Task: estimate the DFT (r2SCAN) result for tetragonal PbHfBa2O6 in P4/mmm (+2.4% uniaxial strain along [001]).
Answer: CBM effective mass 0.19 m_0

Task: estimate the GLLB-SC result for LiI in Fm-3m (remark: doubtful).
Answer: CBM effective mass 0.30 m_0

Task: estimate the GFN1-xTB (tight binding) result for GeSi5N8 in Pm (-3.6% biaxial strain in the (001) plane).
Answer: CBM effective mass 0.76 m_0

Q: What does DFT (r2SCAN) give for orthorhombic Zr3CaBa2O9 in Cmmm?
A: The CBM effective mass is 0.52 m_0.

Task: estimate the DFT (r2SCAN) result for monoclinic InAlSc4N6 in C2.
Answer: CBM effective mass 0.43 m_0

Task: estimate the DFT-PBE result for tetragonal HgMnPb2O4 in P4/mmm (remark: doubtful: the gap is so narrow that the bands may be inverted).
Answer: CBM effective mass 0.43 m_0

Q: What does DFT-PBE give for monoclinic ScGa3O6 in Cm (-2.4% biaxial strain in the (001) plane)?
A: The CBM effective mass is 0.30 m_0.

Q: What does DFT-PBEsol give for gamma-TaNO (+1.6% biaxial strain in the (001) plane, other dimensions held)?
A: The CBM effective mass is 1.21 m_0.